First-principles data

ordered Sn0.2Ge0.2Si0.6 [R3m], (0001) plane strained biaxially by +2%
functional: PBE
mean atomic volume: 24.9 Å³ per atom